DFT results

At the rev-vdW-DF2 level, the band of the symmetric C-H stretch of CH3 bonded to N (2 modes per cell) at the reacting site after the step SiMe3(NMe2) → SiMe3* + NMe2* on bare (111)-oriented Cu (simulation cell of 0.9 nm²) (remark: the product may have lower forms) shows a mean length of the stretching bonds of 1.109 Å.

According to PBEsol on r2SCAN geometries, one impact of a neutral 50 eV Ar atom on low-cristobalite SiO₂(101) carrying 4.9 non-geminal silanols per nm² (incident along the normal, aimed at a point 0.1 Å from the highest Si atom, on a line that passes 0.87 Å from O at the top and 1.68 Å from H 0.1 Å above the top, slab at 0 K) (remark: not checked against measurements; a longer run might end differently; one trajectory, not a mean) has a lasting energy change (of the relaxed slab and whatever left it, at rest, over the untouched slab and the free projectile) of 6.56 eV.

At the RPBE//rev-vdW-DF2 level, the reaction HCl* → Cl* + H* on Ru/Si-terminated CsCl-type RuSi(110) precovered with 6.2 P per nm² (A = 0.97 nm²) (remark: it binds differently on the clean surface) shows an energy of the transition state less that on the clean surface, both relative to the gas of 0.21 eV.

According to rev-vdW-DF2, the transition state for diffusion of S into the Pd(111) surface (1.7 S atoms/nm², between its most stable site up to 2.15 Å deep and that 2.15 to 4.3 Å deep) (remark: the saddle leads to a state with a displaced host atom) has a vibrational frequency of S in the fixed host (lower of two modes across the path) of 299 cm⁻¹ and a vibrational frequency of S in the fixed host (higher of two modes across the path) of 366 cm⁻¹.

At the DFT-r2SCAN level, a Ga atom (with a share of the trapped electrons; neighbours O at 1.89, 1.91 and 1.91 Å; nearest metal In at 2.68 Å; 1.81 Å from the defect) at an O vacancy holding one H (charge -1; as H on metal; the missing O was bonded to 1 In, 2 Ga and 1 Zn; nearest metals Ga at 1.8 Å, In at 1.9 Å, Ga at 2.3 Å, Zn at 2.3 Å and Ga at 3.5 Å) in amorphous 3:2:1 indium-gallium-zinc oxide (remark: not checked against measurements; a learned potential made the glass; metals trap two of the electrons, and in HSE06 such forms are almost never as stable as charge +1; without the cell's charged background, about 0.2 eV higher per unit of positive charge; with the core hole its sign may differ) shows an initial-state Ga 1s binding-energy shift (relative to its element's mean in the defect-free film) of 0.22 eV and an initial-state Ga 1s binding-energy shift (relative to the same atom without the defect) of 0.06 eV.

According to B2GP-PLYP-D3(BJ)//ωB97X-D3(BJ), the gas-phase dissociation Mn(OH)(acac) → Mn(acac) + OH (acac: acetylacetonato) (remark: not checked against measurements) has a bond dissociation energy at 0 K of 4.36 eV.

At the DFT-HSE06 level, a Ge–Se defect pair (Ge(Si)–Se(Si)) in diamond cubic elemental silicon (net magnetization 1 μB (q = +1), 0 μB (q = 0)) (remark: such values missed their lab check) shows an emission width at 0 K (electron capture at charge +1) of 0.06 eV and an emission width at 0 K (hole capture at charge 0) of 0.06 eV.

At the DD-PBE0 on HSE06 geometries level, Co at the Ti position (Co(Ti)) in anatase (titanium(IV) oxide) (charge +1, spin 1, about Cs symmetry, nucleus: O with 1 Co at 1.90 Å and 2 Ti at 1.92 to 1.98 Å, 1.9 Å from the atom with the most spin, mean of 2 alike) (remark: a lower, rearranged state exists) shows an isotropic ¹⁷O hyperfine coupling a of -1.88 MHz, an axial ¹⁷O hyperfine coupling b (A∥ = a + 2b) of 1.81 MHz, a quadrupole coupling eQVzz/h of ¹⁷O of -5.47 MHz and a net spin on the atom (in its Voronoi cell) of -0.017 electrons.